Simulation summary

ordered ReSTe$_{0.75}$Se$_{0.25}$ (R3m) (+1% equibiaxial strain in (0001), other strain components zero) was studied in PET-OMat-S (machine-learned potential) (remark: without LO-TO splitting), where its highest optical phonon frequency at Γ equals 435 cm^-1.